Simulation summary

compound	symmetry	functional	electrons per atom (filled shells, Sc 3d)	band centre from the valence band top (filled shells, Sc 3d) [eV]	electrons per atom (filled shells, O 2p)	band centre from the valence band top (filled shells, O 2p) [eV]
Sr3Sc4O9	R3	r2SCAN	1.3	-2.09	5.1	-1.52